Simulation summary

clean platinum (111) surface, full inhibitor layer of acetylacetone (enol) (bound by Hacac → C5H7O2* + ½ H2), 2.4 molecules per nm² in a 1.67 nm² surface cell
functional: r2SCAN+rVV10
remark: the first product reacted further
diameter of the largest gap after removing the most weakly bound molecule: 5.1 angstrom
vdW surface coverage fraction: 0.88
diameter of the largest gap in the layer: 1.6 angstrom
mean molecular height above the surface, measured to the topmost atom: 4.2 angstrom

aqueous conversion of [Ni(C6H5O3)(H2O)4]⁺ (octahedral, triplet, ligand bound by 1 carbonyl O and 1 phenolic O) to [Ni(C6H5O3)(H2O)3]⁺ (square pyramidal, triplet, ligand bound by 1 carbonyl O and 1 phenolic O), balanced by liquid water; ligand, in any protonation state: maltolate
functional: r2SCAN-D4/SMD//B3LYP-D4 with no outer waters
remark: not checked against measurements
standard Gibbs energy change at 25 °C: 23.5 kJ mol⁻¹

gas-phase reaction Si(OCH3)3(CH2CH2CH3) + cyclo[NHSiH2NHSiH2] → Si(OCH3)2(CH2CH2CH3)(cyclo[NSiH2NHSiH2]) + CH3OH, second reactant: a molecular model of a silazane ring of two Si; surface modeled: silicon nitride
functional: transition-state theory with Eckart tunneling on ωB97M-V//ωB97X-D3(BJ)
remark: not checked against measurements; a structure keeps a stray imaginary mode
log10 of the high-pressure-limit rate constant (cm³ molecule⁻¹ s⁻¹) at 100 °C: -32.9
log10 of the high-pressure-limit rate constant (cm³ molecule⁻¹ s⁻¹) at 200 °C: -29.5
log10 of the high-pressure-limit rate constant (cm³ molecule⁻¹ s⁻¹) at 300 °C: -27.2
log10 of the high-pressure-limit rate constant (cm³ molecule⁻¹ s⁻¹) at 400 °C: -25.5

gas-phase dissociative electron attachment e⁻ + tBuOH → (CH3)2COH⁻ + CH3, parent molecule: tert-butanol
functional: CCSD(T)//ωB97X-D3(BJ)
remark: not checked against measurements
minimum energy thermochemically required for the reaction at 0 K: 3.64 eV